Calculated properties

hexagonal Sc3P2Bi [P6_3/mmc, #194] by HSE (remark: doubtful: it includes the strain energy of another functional's geometry) -> E_f -1.41 eV atom⁻¹